DFT results

## cubic TaW2Mo intermetallic [F-43m]
r²SCAN+SOC results
formation energy: -0.1 eV per atom

## monoclinic Cs2NaLiGe2F12 [C2]
rSCAN results
remark: doubtful: it includes the strain energy of another functional's geometry
formation energy: -3.0 eV per atom

## tetragonal YZn2Ga2 intermetallic [I4/mmm]
PET-OMAD-S (machine-learned potential) results
formation energy: -0.4 eV per atom

## hexagonal Ni3Fe intermetallic [P63/mmc]
r²SCAN+rVV10 results
formation energy: -0.1 eV per atom

## Cs2WOBr2Cl3 [Fmm2]
AM05 results
remark: doubtful: it includes the strain energy of another functional's geometry
formation energy: -1.7 eV per atom

## orthorhombic TaV4Ga3 intermetallic [Immm]
GGA-PBEsol results
formation energy: -0.2 eV per atom

## hexagonal Ti2Cu3Al intermetallic [P63/mmc]
HSE results
remark: doubtful: it includes the strain energy of another functional's geometry
formation energy: -0.2 eV per atom

## orthorhombic AgBi3O4Br2 [Amm2]
r²SCAN results
remark: doubtful: it includes the strain energy of another functional's geometry
formation energy: -1.2 eV per atom

## Cr4Ni [Fmmm]
r²SCAN results
remark: doubtful: a missing or small moment may come from starting with too little spin, or none
formation energy: 0.3 eV per atom

## tetragonal CoCuSn4 intermetallic [P4/mmm]
GGA-PBEsol results
formation energy: -0.1 eV per atom

## orthorhombic Ca4CuSe5 (calcium copper selenide) [Immm]
LDA results
remark: doubtful: it includes the strain energy of another functional's geometry
formation energy: -1.6 eV per atom

## tetragonal Ta7NbAu4 intermetallic [I4mm]
PET-MAD-S 1.6 (machine-learned potential) results
formation energy: -0.1 eV per atom

## Hf3ZrN4O2 [Amm2]
MACE-MPA-0 (machine-learned potential) results
formation energy: -2.3 eV per atom

## VIr2Al8 [Immm]
r²SCAN+SOC results
formation energy: -0.6 eV per atom

## monoclinic Au4ZnHgGe2S8 [Pm]
rMS-RPBEl results
remark: doubtful: it includes the strain energy of another functional's geometry
formation energy: -0.1 eV per atom

## hR24-WB3
HSE results
remark: doubtful: it includes the strain energy of another functional's geometry
formation energy: -0.3 eV per atom